Calculations on an O atom (bonded to N, and to Al of the surface) of intact adsorbed N2O on bare, unpassivated (10-10) AlN (coverage = 1.08/nm2) with r2SCAN+rVV10 yield a bond length d(O-N) of 1.36 Å, a d(O–Al_surf) of 1.80 Å and a z − z(top heavy atom of the adsorbate-free surface) of 1.8 Å.